r²SCAN+SOC run on Sr2ZnTe2F2 (space group P-4m2), free carriers (electrons) finished: max. power factor/τ (Seebeck magnitude ≥ 100 μV/K, T = 300 K) = 2.2 ×10¹⁰ W/(m K² s)
HSE06+SOC run on calcium metaniobate (space group Pbam), free carriers (electrons) finished: maximum S²σ/τ at 300 K = 5.3 ×10¹⁰ W/(m K² s), maximum S²σ/τ at 600 K = 14 ×10¹⁰ W/(m K² s), maximum S²σ/τ at 900 K = 23 ×10¹⁰ W/(m K² s)
r²SCAN+SOC run on CuGa2AsSe2 (space group I-4m2), free carriers (electrons) (remark: The undoped crystal's own electrons and holes change the coefficient by 10 μV/K or more up to 10¹⁸ per cm³ at 600 K and up to 10¹⁹ at 900 K, and the second set's often at heavier doping and lower temperature too. Those values hang on the gap, and on giving electrons and holes the same relaxation time. r2SCAN usually makes a gap too narrow. HSE06 gives these bands a gap of 0.82 eV) finished: maximum S²σ/τ at 300 K = 0.76 ×10¹⁰ W/(m K² s), maximum S²σ/τ at 600 K = 6.0 ×10¹⁰ W/(m K² s), maximum S²σ/τ at 900 K = 19 ×10¹⁰ W/(m K² s)
r²SCAN+SOC run on strontium bismuth tantalate (space group Aea2), free carriers (electrons) finished: max. power factor/τ (Seebeck magnitude ≥ 100 μV/K, T = 300 K) = 5.3 ×10¹⁰ W/(m K² s)